First-principles data

Formula & Space group & Method & Result \\
\hline
MnBe$_{2}$ intermetallic & P6$_{3}$/mmc, #194 & r2SCAN & noncollinear stabilization energy relative to the most stable collinear configuration 0.0 meV per magnetic atom; frozen-geometry noncollinear (NCL) energy gain 0.0 meV per magnetic atom; energy gain of noncoplanar order over the lowest coplanar or collinear state 0.0 meV per magnetic atom; energy gain of the lowest magnetic state found (collinear or noncollinear) over the trial's own order 0.0 meV per magnetic atom; net magnetic moment per magnetic atom with unconstrained spin directions 0.00 Bohr magnetons; magnetization allowing for noncollinear spins 0.00 T \\
rubidium palladium chromium sulfide Rb$_{2}$PdCr$_{9}$S$_{16}$ & P$\bar{1}$, #2 & r2SCAN & noncollinear stabilization energy relative to the most stable collinear configuration 0.0 meV per magnetic atom; frozen-geometry noncollinear (NCL) energy gain 0.0 meV per magnetic atom; energy gain of noncoplanar order over the lowest coplanar or collinear state 0.0 meV per magnetic atom; energy gain of the lowest magnetic state found (collinear or noncollinear) over the trial's own order 0.0 meV per magnetic atom; net magnetic moment per magnetic atom with unconstrained spin directions 0.00 Bohr magnetons; magnetization allowing for noncollinear spins 0.00 T \\
hollandite-type manganese(IV) oxide & - & r2SCAN+U & noncollinear stabilization energy relative to the most stable collinear configuration 0.0 meV per magnetic atom; frozen-geometry noncollinear (NCL) energy gain 0.0 meV per magnetic atom; energy gain of noncoplanar order over the lowest coplanar or collinear state 0.0 meV per magnetic atom; energy gain of the lowest magnetic state found (collinear or noncollinear) over the trial's own order 0.0 meV per magnetic atom; net magnetic moment per magnetic atom with unconstrained spin directions 0.00 Bohr magnetons; magnetization allowing for noncollinear spins 0.00 T \\
manganese arsenide Mn$_{3}$As & Cmcm, #63 & LDA & noncollinear stabilization energy relative to the most stable collinear configuration 14.2 meV per magnetic atom; frozen-geometry noncollinear (NCL) energy gain 14.2 meV per magnetic atom; energy gain of the lowest magnetic state found (collinear or noncollinear) over the trial's own order 14.2 meV per magnetic atom; spin-spin angle θ$_{ij}$ of the nearest noncollinear pair 124 degrees; net magnetic moment per magnetic atom with unconstrained spin directions 0.22 Bohr magnetons; magnetization allowing for noncollinear spins 0.13 T \\
cesium chromium sulfide Cs$_{2}$Cr$_{3}$S$_{4}$ & Cm, #8 & r2SCAN+rVV10 & noncollinear stabilization energy relative to the most stable collinear configuration 0.0 meV per magnetic atom; frozen-geometry noncollinear (NCL) energy gain 0.0 meV per magnetic atom; energy gain of noncoplanar order over the lowest coplanar or collinear state 0.0 meV per magnetic atom; energy gain of the lowest magnetic state found (collinear or noncollinear) over the trial's own order 0.0 meV per magnetic atom; net magnetic moment per magnetic atom with unconstrained spin directions 0.00 Bohr magnetons; magnetization allowing for noncollinear spins 0.00 T \\
CdI2-type VCl2 & P-3m1 & r2SCAN+U+rVV10 & noncollinear stabilization energy relative to the most stable collinear configuration 0.0 meV per magnetic atom; frozen-geometry noncollinear (NCL) energy gain 4.4 meV per magnetic atom; energy gain of noncoplanar order over the lowest coplanar or collinear state 0.0 meV per magnetic atom; energy gain of the lowest magnetic state found (collinear or noncollinear) over the trial's own order 0.0 meV per magnetic atom; net magnetic moment per magnetic atom with unconstrained spin directions 0.00 Bohr magnetons; magnetization allowing for noncollinear spins 0.00 T \\
Mn$_{2}$Ir intermetallic & Pnma, #62 & r2SCAN & noncollinear stabilization energy relative to the most stable collinear configuration 21.2 meV per magnetic atom; frozen-geometry noncollinear (NCL) energy gain 16.4 meV per magnetic atom; energy gain of noncoplanar order over the lowest coplanar or collinear state 0.0 meV per magnetic atom; energy gain of the lowest magnetic state found (collinear or noncollinear) over the trial's own order 21.2 meV per magnetic atom; spin-spin angle θ$_{ij}$ of the nearest noncollinear pair 125 degrees; net magnetic moment per magnetic atom with unconstrained spin directions 0.00 Bohr magnetons \\
iron nickel antimonide Fe$_{3}$NiSb$_{4}$ & P6$_{3}$/mmc, #194 & r2SCAN & noncollinear stabilization energy relative to the most stable collinear configuration 2.5 meV per magnetic atom; frozen-geometry noncollinear (NCL) energy gain 4.3 meV per magnetic atom; energy gain of noncoplanar order over the lowest coplanar or collinear state 0.0 meV per magnetic atom; energy gain of the lowest magnetic state found (collinear or noncollinear) over the trial's own order 2.5 meV per magnetic atom; spin-spin angle θ$_{ij}$ of the nearest noncollinear pair 120 degrees; net magnetic moment per magnetic atom with unconstrained spin directions 0.00 Bohr magnetons \\